Simulation summary

rhodium interstitial in amorphous In₂O₃ (Fermi level in the centre of the gap) was studied in PBEsol on r²SCAN geometries (remark: not checked against measurements; a learned potential made the glass; charge or spin leaves the guest in some cells; this method may prefer other sites), where its ground-state charge state equals 3 e.
The reaction H2O(g) → OH* + H* (dissociative adsorption; OH goes to the Ga atom and H to the As atom) at the two atoms of one dimer (bare Ga and bare As) on clean GaAs(001)-c(4×4)α (the dimer is the middle one of its block, 1.28 nm² cell) was studied in RPBE//r²SCAN+rVV10 (remark: r2SCAN+rVV10 missed its lab check on barriers), where its activation barrier from the adsorbed state equals 1.38 eV, its saddle-point energy relative to the separated reactants equals 1.12 eV and its reverse activation energy equals 0.97 eV.
Within r2SCAN, the As-vacancy pair (AsGe–VGe) in Ge (-1 charge state, lattice parameters fixed at experimental values) (remark: such values missed their lab check; the ground state's spin is unsure; one k-point can split like atoms by about 0.3 eV) is found to have an initial-state Ge 2p core-level binding energy shift relative to the pristine crystal for an atom 2.6 Å from the defect center of -0.79 eV, a mean initial-state Ge 2p binding energy shift of 2 atoms at 2.7 Å from the defect centre, relative to the pristine crystal of -0.01 eV, a mean initial-state Ge 2p binding energy shift of 3 atoms at 3.1 Å from the defect centre, relative to the pristine crystal of -0.04 eV, a mean initial-state Ge 2p binding energy shift of 2 atoms at 3.9 Å from the defect centre, relative to the pristine crystal of -0.02 eV, an initial-state chemical shift of the germanium 2p binding energy with respect to the defect-free host, averaged over 2 atoms 4.1 Å from the defect centre (3rd of 3 environments at that distance in descending order of value) of -0.40 eV and an initial-state Ge 2p core-level binding-energy shift relative to the perfect crystal, averaged over 2 atoms 4.1 Å from the defect center (2nd highest value among 3 site types at that distance) of -0.30 eV.
N_O-H complex near the a-Al₂O₃/a-In₃GaZn₂O₈ interface (6.9 angstroms inside the In₃GaZn₂O₈ (amorphous) from interface 1) was studied in HISS (remark: one site in one model; includes a wider rearrangement of the stack; its depth differs with its charge; not checked against measurements), where its energy released on binding a free H atom, with the defect in charge state +4 both before and after equals 3.36 eV and its energy released on binding a free H atom, with the defect in charge state +2 both before and after equals 3.22 eV.
Within r2SCAN, Be on Si's site next to interstitial F in 4H-SiC [P63mc] (4H polytype, charge -1, C1 symmetry, local vibrational mode: the 5th highest of 5, mainly a stretch of C-Be, in a phonon gap) is found to have a fraction of the mode's kinetic energy on a C atom 1.87 Å from the defect's Be atom of 0.58, a kinetic energy distribution (KED) fraction for the Be atom in the defect of 0.10 and a fraction of the mode's kinetic energy on a C atom 1.84 Å from the defect's Be atom of 0.03.
Within transition-state theory on ωB97M-V//r²SCAN+rVV10, the ligand transfer F* + Zn(CH3)2 → CH3* + ZnF(CH3), which hands CH3 to a top Si atom (originally bonded to 3 O and 1 F) on amorphous SiO₂ surface with an F coverage of 4.1 nm⁻² (simulation cell with a 1.45 nm² cross-section parallel to the surface) (remark: r2SCAN+rVV10 missed its lab check on barriers; one patch of a glass that a learned potential made; the surface is metastable, as it has a lower form) is found to have a log10 of the gas-surface reaction rate per open site in s⁻¹ at 1 Torr and 150 °C, gas phase as the initial state of -13.0, a log10 of the gas-surface reaction rate per open site in s⁻¹ at 1 Torr and 250 °C, gas phase as the initial state of -10.3, a log10 of the gas-surface reaction rate per open site in s⁻¹ at 1 Torr and 350 °C, gas phase as the initial state of -8.4, a base-10 logarithm of the forward rate constant in s⁻¹ at 150 °C, with the adsorbed state as the initial state of -6.5, a base-10 logarithm of the forward rate constant in s⁻¹ at 250 °C, with the adsorbed state as the initial state of -3.0 and a base-10 logarithm of the forward rate constant in s⁻¹ at 350 °C, with the adsorbed state as the initial state of -0.7.
An O atom (bonded to 3 In and 1 Ga at 1.89 to 2.44 Å) in a-InGaO (In:Ga = 2:1) (sample 6, generated by quenching, no defect introduced) was studied in r²SCAN with semicore states (remark: such values missed their lab check; a learned potential made the glass), where its ¹⁷O NMR quadrupolar coupling parameter C_Q equals -2.74 MHz.
Within r²SCAN+rVV10, TiO₂ in the rutile structure with Ti partially replaced by V and Li (3 and 1, respectively, in 16 formula units) (lowest in energy of the arrangements tried, cell shape and volume relaxed, space group P1) (remark: not checked against measurements) is found to have a ⟨Ti–X⟩ bond length of 1.944 Å, a length of the shortest bond to any titanium atom of 1.776 Å, an effective coordination number (ECN) of titanium of 5.8, a largest deviation of Ti from its ideal lattice site of 0.19 Å, a ⟨V–X⟩ bond length of 1.778 Å and a length of the shortest bond to any vanadium atom of 1.643 Å.
the ReHCl₄···Al(CH₃)₂Cl product complex formed by gas-phase ligand exchange between ReCl₅ and AlH(CH₃)₂ (triplet spin state) was studied in r²SCAN-D4//ωB97X-D3(BJ) (remark: not checked against measurements; strong spin-orbit coupling is left out), where its enthalpy change from the free reactants at 298 K equals -210.4 kJ mol⁻¹.
a shorted capacitor of wurtzite Al0.67Sc0.33N (0001) on Al(111) and under Ru(0001) (8 cation planes thick, ordered alloy with zigzag chains of the rarer cation, fcc Al and hcp Ru strained to fit the film, abrupt single-domain model, at the bottom electrode) was studied in LDA on r²SCAN+rVV10 geometries (remark: the same calculation in r2SCAN+rVV10 missed its lab check; an electrode reconstructed; includes any change in the interface's bonding), where its ΔΦ_B for electrons (P away from electrode − P toward electrode) equals 0.12 eV.
a Ge dangling bond, two Ge and one Si backbonds, near the SiO₂/Si₀.₂₅Ge₀.₇₅(001) interface with relaxed Si₀.₂₅Ge₀.₇₅ (0.5 Å into the Si0.25Ge0.75 from interface 2, total charge 0, reaction: Ge-H + HF → Ge-F + H2) was studied in r²SCAN + harmonic transition-state theory (remark: one path at one site in one model; only H's modes are counted; no tunnelling; not checked against measurements), where its k_H/k_D for the forward reaction at 125 °C equals 3.3 and its k_H/k_D for the forward reaction at 400 °C equals 2.2.
A free-standing (110) slab, 2.94 nm thick, of molybdenum silicide (MoSi₂) [I4/mmm] (thickness: 13 atomic layers, top-side adsorbate: ordered O at 5.6 atoms/nm², temperature: 300 K, transport direction: [11̄1̄]) was studied in RPBE on rescaled r²SCAN geometries (remark: not checked against measurements), where its Sharvin conductance per unit width equals 7.85 G₀/nm, its ballistic conductance per unit area equals 0.205 ×10¹⁵ S/m², its ratio of ballistic conductance per cross-sectional area to that of the bulk equals 1.41, its ratio of electrical conductivity to that of the bulk for a common constant relaxation time equals 0.955 and its ballistic conductance ratio G/G_clean (same crystallographic direction) equals 0.923.
The reaction OH(surface) + HF(g) → F(surface) + H2O(g) on OH-terminated Si(111) face (OH:Si = 1:1 in the top layer) after 0.9 OH per nm² are replaced by F (simulation cell with a 1.15 nm² cross-section parallel to the surface) was studied in rev-vdW-DF2//r²SCAN+rVV10 (remark: r2SCAN+rVV10 missed its lab check on metals), where its mean reaction energy between zero coverage and this coverage equals -0.30 eV.
Within HSE06 + transition-state theory with a kT/h prefactor, a vacant O site near the interface of (001)-oriented monoclinic ZrO₂ on amorphous SiO₂ (0.2 Å into the monoclinic ZrO2 from interface 1, total charge 0, reaction: the O vacancy + H2 → 2 H on its cations) (remark: one path at one site in one model; not checked against measurements) is found to have a lg(k_f/s⁻¹), ZPE-corrected, at 125 °C of 3.4, a lg(k_f/s⁻¹), ZPE-corrected, at 400 °C of 7.5, a log10(k_rev/s⁻¹) with zero-point energy correction at 125 °C of -7.4 and a log10(k_rev/s⁻¹) with zero-point energy correction at 400 °C of 1.1.
SiHCl₂I + HI → SiCl₂I₂ + H₂ (gas-phase protonolysis) was studied in PW6B95-D3(BJ)//ωB97X-D3(BJ) (remark: the same calculation in ωB97M-V missed its lab check on activation energies), where its activation enthalpy ΔH‡ at 298 K for the singlet pathway from isolated reactants equals 167.1 kJ mol⁻¹.
Within r²SCAN-D4/SMD//B3LYP-D4, the aqueous oxidation of the Si-Ge bond of SiH2-Ge on an edge of a ten-atom cage cut from silicon and capped with H, as on a (100) face, with Si elsewhere (a cluster model of SiGe) by peracetic acid (3 additional explicit water molecules, 1 M etchant, single-step oxidation) (remark: this method missed its lab check; a structure keeps a stray imaginary mode) is found to have a Gibbs energy of the transition state relative to the separated reactants (Ge-O forms, Si-O forms, Si-Ge breaks, O-O breaks and H transfer, 25 °C) of 73.9 kJ/mol.
Within CCSD(T) with measured sublimation enthalpies, the reaction Ru(EtCp)(dmpd)(g) + 38/3 O3(g) → Ru(s) + 14 CO2(g) + 10 H2O(g) (dmpd: 2,4-dimethylpentadienyl) is found to have a reaction enthalpy at 298 K of -102.84 eV.
Al on Hf's site next to a vacancy of O in HfO2 [Pca21] (charge +2, spin 1/2, on the O site with 4 Hf at a mean 2.18 Å, about C1 symmetry, nucleus: O with 1 Al at 1.93 Å and 2 Hf at 2.32 to 2.50 Å, with the most spin) was studied in DD-PBE0 on HSE06 geometries (remark: the electron may be partly the host's own), where its a_iso(¹⁷O) equals -43.8 MHz, its anisotropic part b of the ¹⁷O hyperfine interaction (A∥ = a_iso + 2b) equals -113 MHz, its nuclear quadrupole coupling constant of ¹⁷O equals -11.9 MHz and its spin-up minus spin-down electron count in the atom's Voronoi cell equals 0.733 electrons.
Within optB86b-vdW, the midpoint structure between the AbbA BccB and AbbA CaaC registries of R-stacked bilayer GaS (ε_xx = ε_yy = +2%, atomic planes listed from the bottom, A/B/C for anions and a/b/c for cations) (remark: not checked against measurements) is found to have an energy difference ΔE from the AbbA BccB stacking order of 15.36 meV per unit cell and a vertical distance between the nearest atomic planes of adjacent layers of 3.208 Å.
W migration along the Ti-terminated Ir(111)/TiN(111) coincidence interface (16:13 surface unit cells, twist angle 13.9°, in-plane strain in TiN of 0.8% and 0.8%) was studied in RPBE (remark: the same calculation in r2SCAN missed its lab check; an idealized interface), where its energy difference between substitutional W and the most stable state of W there equals 0.00 eV.
Within LDA + Landauer transport, Mn at the Σ3 (111)[1-10] symmetric tilt grain boundary (coherent twin) in fcc Ir (substituting for Ir, 3.12 solute atoms per nm²) (remark: the same calculation in r2SCAN missed its lab check on pure metals' clean boundaries; what a magnetic solute adds depends strongly on the functional; may not be converged) is found to have a RA_doped − RA_clean of 0.127 fΩ m², an areal resistance of 0.223 fΩ m², an average reflection probability R of 30.0 % and a conductance per area from the Landauer formula of 1.345 ×10¹⁵ S/m².
Within r2SCAN, an In atom (with a share of the trapped electrons; neighbours O at 2.16, 2.18, 2.31 and 2.57 Å; nearest metal Zn at 2.68 Å; 2.62 Å from the defect) at an O vacancy holding one H (charge -1; as H on metal; the missing O was bonded to 2 In and 2 Zn; nearest metals Zn at 1.8 Å, Zn at 1.9 Å, In at 2.1 Å, In at 2.6 Å and Zn at 3.7 Å) in amorphous In-Ga-Zn oxide (In:Ga:Zn = 3:1:1) (remark: not checked against measurements; a learned potential made the glass; it may ionize in a larger cell; metals trap two of the electrons, and in HSE06 such forms are almost never as stable as charge +1; without the cell's charged background, about 0.2 eV higher per unit of positive charge; with the core hole its sign may differ) is found to have a ΔE_B(In 1s, initial state) with respect to the pristine-film In average of 0.17 eV and an initial-state ΔBE(In 1s) vs. the same atom without the defect of 0.27 eV.
Within ωB97X-D3(BJ), the TS for the homogeneous vapor-phase exchange of ligands that converts WH₂(O)F₂ and BH₃ into WH₃(O)F and BH₂F (reaction step 2 of 2 on the singlet potential energy surface) is found to have a W-F bond length (bond that breaks during the reaction) of 2.15 Å, a tungsten-fluorine bond order from Mayer analysis for the bond that the reaction breaks of 0.34, a B-H bond length (bond that breaks during the reaction) of 1.34 Å, a boron-hydrogen bond order from Mayer analysis for the bond that the reaction breaks of 0.50, a W–H distance (bond formed in the reaction) of 1.84 Å and a W–H Mayer BO (bond made in the reaction) of 0.45.
Si diffusion along the Σ3(111)[11̄0] symmetric tilt GB in fcc Cu was studied in r2SCAN (remark: this method missed its lab check), where its energy difference between substitutional Si and the most stable state of Si there equals 0.00 eV and its energy of the Si_Cu–V_Cu pair relative to the most stable Si state there equals 1.05 eV.